clean Ru(0001), reaction [C4H7O2]* + HfCl4 → Cl* + [C4H7O2]HfCl3* at a full inhibitor layer of butanoic acid (bound by nPrCOOH → C4H7O2* + ½ H2; 6.3 per nm²), slab cell with a surface area of 1.57 nm² | rev-vdW-DF2//r2SCAN+rVV10 (remark: not checked against measurements; from a constrained structure, not a true saddle) | transition-state energy (relative to the separated reactants): 3.92 eV | activation barrier (from the adsorbed state): 4.22 eV
amorphous Al2O3 surface with an OH density of 7.2 nm⁻², reaction [C5H5N]* + MoO2Cl2 → [C5H5N]·MoO2Cl2 at a full inhibitor layer of pyridine (bound by pyridine → pyridine*; 0.9 per nm²), slab cell with a surface area of 1.11 nm² | r2SCAN+rVV10 (remark: not checked against measurements; one patch of a glass that a learned potential made; the slab has a lower form) | transition-state energy (relative to the separated reactants): -0.07 eV | activation barrier (from the adsorbed state): 1.70 eV | reaction energy (from the separated reactants to the adsorbed products): -0.55 eV | reaction energy (from the separated reactants to the separated products): 0.57 eV
clean W(110), reaction [I]* + HfCl4 → Cl* + [I]HfCl3* at a full inhibitor layer of iodoethane (bound by EtI → C2H4* + I* + ½ H2; 2.7 per nm²), less one molecule per cell,, slab cell with a surface area of 1.48 nm² | rev-vdW-DF2//r2SCAN+rVV10 (remark: not checked against measurements; the reference layer relaxed to a lower form) | transition-state energy (relative to the separated reactants): -1.31 eV | activation barrier (from the adsorbed state): 0.36 eV | reaction energy (from the separated reactants to the adsorbed products): -1.98 eV | reaction energy (from the separated reactants to the separated products): 1.24 eV
SiC (4H polytype, (0001) surface, one H bound to each top Si), reaction Si-H* + MoOCl4 → Si-Cl* + MoHOCl3, slab cell with a surface area of 0.98 nm² | rev-vdW-DF2//r2SCAN+rVV10 (remark: r2SCAN+rVV10 missed its lab check on barriers; on the hexagonally stacked one of this polytype's two terraces) | transition-state energy (relative to the separated reactants): 1.42 eV
clean (100) surface of TiN, reaction [C5H4N]* + Mo(NtBu)2(NMe2)2 → NMe2* + [C5H4N]Mo(NtBu)2(NMe2)* (Mo(NtBu)2(NMe2)2 = bis(tert-butylimido)bis(dimethylamido)molybdenum) at a full inhibitor layer of pyridine (bound by pyridine → C5H4N* + ½ H2; 4.5 per nm²), slab cell with a surface area of 1.78 nm² | rev-vdW-DF2//r2SCAN+rVV10 (remark: not checked against measurements; from a constrained structure, not a true saddle) | transition-state energy (relative to the separated reactants): 4.85 eV | activation barrier (from the adsorbed state): 5.45 eV
clean Pt(111), reaction Hf(NMe2)4 → C8H23HfN4* + H* (by C-H scission; Hf(NMe2)4 = tetrakis(dimethylamido)hafnium) at a full inhibitor layer of trimethoxy(propyl)silane (bound by Si(nPr)(OMe)3 → SiC6H15O3* + ½ H2; 1.8 per nm²), less one molecule per cell,, slab cell with a surface area of 1.67 nm² | r2SCAN+rVV10 (remark: not checked against measurements) | transition-state energy (relative to the separated reactants): -2.63 eV | activation barrier (from the adsorbed state): 0.88 eV | shift of the transition-state energy by the inhibitor (inhibited less uninhibited surface, each at its best site): 0.89 eV | reaction energy (from the separated reactants to the adsorbed products): -3.51 eV
SiOCH, modeled as methylated amorphous SiO2 with 2.8 Si-CH3 and 1.4 OH per nm², reaction [C2H3O2]* + Ru(cymene)(chd) → [C2H3O2]Ru(cymene)* + chd (Ru(cymene)(chd) = (1,3-cyclohexadiene)(p-cymene)ruthenium) at a full inhibitor layer of acetic acid (bound by AcOH + OH* → C2H3O2* + H2O; 0.7 per nm²), slab cell with a surface area of 1.45 nm² | rev-vdW-DF2//r2SCAN+rVV10 (remark: not checked against measurements; from a constrained structure, not a true saddle; one patch of a glass that a learned potential made; the constraint may raise the top; the slab may have a lower form; the true top may be higher) | transition-state energy (relative to the separated reactants): 2.45 eV | activation barrier (from the adsorbed state): 3.14 eV
a-SiCN:H (39 at.% H, Si36N22C28H54), reaction Si-C + HF → Si-F + H-C of one molecule with one Si-C bond, 3 typical bonds, averaged | r2SCAN+rVV10 (remark: barely checked against measurements; the glass is a bond-switching model; probably about 0.2 eV too low, to judge by coupled cluster on molecules) | transition-state energy (relative to the free gas and the empty glass): 1.68 eV | activation barrier (from the molecule's lowest state beside the bond): 2.18 eV
amorphous MoO3 with 4.1 OH per nm² (a model of molybdenum's native oxide), reaction O-[C3H9Si]* + MoO2Cl2 → O-MoOCl2(O[C3H9Si])* at a full inhibitor layer of (dimethylamino)trimethylsilane (bound by SiMe3(NMe2) + H* → SiC3H9* + C2H7N; 2.7 per nm²), 1.46 nm² cell | HSE06-D3(BJ)//r2SCAN+rVV10 (remark: not checked against measurements; from a constrained structure, not a true saddle; one patch of a glass that a learned potential made) | transition-state energy (relative to the separated reactants): 0.46 eV | activation barrier (from the adsorbed state): 0.91 eV
amorphous TiO2 surface with an OH density of 4.1 nm⁻², reaction MoCl5 → MoCl4* + Cl* (with one of the surface's O pulled off it and onto the Mo), slab cell with a surface area of 1.46 nm² | HSE06-D3(BJ)//r2SCAN+rVV10 (remark: r2SCAN+rVV10 missed its lab check on barriers; a higher saddle may lie on the way; one patch of a glass that a learned potential made; other bonds change too) | transition-state energy (relative to the separated reactants): -1.57 eV
amorphous Si3N4 with 4.3 NH2 and 4.3 NH per 100 Å² of surface, reaction [C2F3O2]* + Mo(CO)6 → [C2F3O2]Mo(CO)5* + CO at a full inhibitor layer of CF3COOH (bound by CF3COOH + NH2* → C2O2F3* + NH3; 3.4 per nm²), less one molecule per cell,, slab cell with a surface area of 1.16 nm² | HSE06-D3(BJ)//r2SCAN+rVV10 (remark: not checked against measurements; its edge-sharing tetrahedra may be unusually reactive; one patch of a glass that a learned potential made; the slab has a lower form) | transition-state energy (relative to the separated reactants): 0.88 eV | activation barrier (from the adsorbed state): 1.54 eV | reaction energy (from the separated reactants to the adsorbed products): 0.38 eV | reaction energy (from the separated reactants to the separated products): 0.59 eV
amorphous HfO2 surface with an OH density of 6.7 nm⁻², reaction [CH3O3S]* + Hf(NMe2)4 → NMe2* + [CH3O3S]Hf(NMe2)3* (Hf(NMe2)4 = tetrakis(dimethylamido)hafnium) at a full inhibitor layer of methanesulfonic acid (bound by MeSO3H + OH* → CH3SO3* + H2O; 4.2 per nm²), less one molecule per cell,, slab cell with a surface area of 1.19 nm² | optB88-vdW//r2SCAN+rVV10 (remark: not checked against measurements; from a constrained structure, not a true saddle; one patch of a glass that a learned potential made; the reference layer relaxed to a lower form) | transition-state energy (relative to the separated reactants): -0.36 eV | activation barrier (from the adsorbed state): 0.74 eV